crystal & symmetry & functional & lowest zone-center optical phonon frequency (negative if imaginary) [cm-1] \\
\hline
rhombohedral Y2SbSe & R-3m, No. 166 & PET-OMat-S (machine-learned potential) & 117.0 \\